First-principles data

r²SCAN gives Pd6S (space group P-31c) a resistivity times mean free path along worst axis of 17.0 ×10⁻¹⁶ Ω m².

r²SCAN gives tetragonal ScTi2Al5 (space group I4/mmm) a resistivity times mean free path along worst axis of 20.0 ×10⁻¹⁶ Ω m².

r²SCAN gives Y2MgCu3Ga4 (space group P-4m2) a resistivity times mean free path along worst axis of 17.0 ×10⁻¹⁶ Ω m².

r²SCAN gives tetragonal Sc2AsSe (space group P4/mmm) a resistivity times mean free path along worst axis of 15.6 ×10⁻¹⁶ Ω m².

r²SCAN gives monoclinic Ba4Au5Ge3 (space group Cm) a resistivity times mean free path along worst axis of 202 ×10⁻¹⁶ Ω m².

r²SCAN gives Ta2Ni9Cu (space group P4/mmm) a resistivity times mean free path along worst axis of 35.4 ×10⁻¹⁶ Ω m² and a spin polarisation of current of -7 %.

r²SCAN gives Mg2GaAs (space group Cm) a resistivity times mean free path along worst axis of 186 ×10⁻¹⁶ Ω m².

r²SCAN predicts that tetragonal MgCoRu2C (space group P4/mmm) has a resistivity times mean free path along worst axis of 19.4 ×10⁻¹⁶ Ω m².

r2SCAN+rVV10 gives orthorhombic La5NiTe2 (space group Pbam) a resistivity times mean free path along worst axis of 44.9 ×10⁻¹⁶ Ω m² and a spin polarisation of current of 18 %.

r²SCAN gives CaLa2CoSn (space group P4/mmm) a resistivity times mean free path along worst axis of 62.3 ×10⁻¹⁶ Ω m².

r²SCAN gives tetragonal Fe6Ga2C (space group P4/mmm) a resistivity times mean free path along worst axis of 30.9 ×10⁻¹⁶ Ω m² and a spin polarisation of current of 11 %.

r²SCAN predicts that rhombohedral Y8PtSe4S3 (space group R-3m) has a resistivity times mean free path along worst axis of 36.2 ×10⁻¹⁶ Ω m².